Simulation summary

* V_In + H near the interface of a-Al2O3 on a-In3GaZn2O8, 2.3 Å into the amorphous In3GaZn2O8 from interface 1: TASK (remark: one site in one model; the glass itself may hold the carrier; the defect moves or rebonds away from this site; includes a wider rearrangement of the stack; the same calculation in HSE06 missed its lab check) Et − Ev (0/-2), a-In3GaZn2O8 0.59 eV
* O vacancy near the amorphous HfO2/amorphous In3GaZn2O8 interface, 1.1 Å into the amorphous HfO2 from interface 1, at a site bonded to 2 Hf + 1 Zn: TASK (remark: one site in one model; one charge is only metastable; a lower structure may be missing; the same calculation in HSE06 missed its lab check) Et − Ev (+2/0), a-In3GaZn2O8 2.13 eV